Simulation summary

With PBE+U, we obtain for beta-dimolybdenum nitride a spin moment of Mo of 1.85 μB.